Simulation summary

According to RPBE//rev-vdW-DF2, Rh–acac bond scission in Rh(acac)(CO)₂* yielding Rh(CO)₂* + acac* on Rh(211) precovered by 11.2 B per nm² (1.78 nm² cell, acac: acetylacetonate) (remark: no saddle, and the path may rise further) has an energy of the proposed path's top relative to the gas-phase reactant of -0.21 eV.